Task: estimate the MACE-MPA-0 (machine-learned potential) result for Pb2SnS3 (space group I4/mmm).
Answer: cell volume per atom 26 Å³ per atom

Task: estimate the GGA-PBEsol result for TiSiSe (space group P4/nmm).
Answer: cell volume per atom 16 Å³ per atom